DFT results

| Formula | Symmetry | Case | Theory | Lowest optical-branch frequency at the BZ center (negative for an imaginary mode) [cm^-1] |
|---|---|---|---|---|
| ScVO4 | P2/c | - | PET-OMAD-S (machine-learned potential) | 97.19 |
| In4Al2PN5 | P3m1, no. 156 | - | r2SCAN meta-GGA | 42.66 |
| Y2AgSi | Fm-3m, no. 225 | - | DFT-LDA | 94.58 |
| Rh3CoGa2 | P-3m1, no. 164 | - | r2SCAN meta-GGA | 130.2 |
| Ta5Pt | C2/m, no. 12 | (100) biaxial strain, ε = -0.75% | r2SCAN meta-GGA | 102.0 |
| LaZnAl | Imm2, no. 44 | (001) biaxial strain, ε = +1% | SevenNet-0 (machine-learned potential) | 45.48 |
| LiMg2AlSe4 | I-4, no. 82 | - | optB88-vdW | 86.88 |
| IrCo3GeSi3 | R3, no. 146 | - | PET-OMat-S (machine-learned potential) | 106.5 |